Simulation summary

At the DFT-r2SCAN level, an extra Sb atom in amorphous MoN (relaxed from the largest voids, mean over sites) (remark: a learned potential made the glass) shows a Bader effective charge of Sb at its stable site, positive for electron loss of 0.05 e, an atoms-in-molecules (AIM) volume of Sb at its stable site of 21.7 Å3, a local magnetic moment of Sb in the relaxed position of 0 μB and a nearest-neighbor distance of Sb in the relaxed structure of 2.44 angstrom.
At the DFT-r2SCAN level, substitutional Sb on the Nb site in amorphous NbN (average over sites) (remark: a learned potential made the glass) shows a q_Bader(Sb) of 0.39 e, an atomic volume of Sb from Bader analysis of 19.1 Å3, a magnetic moment on Sb of 0 μB and a distance between Sb and the closest atom of 2.25 angstrom.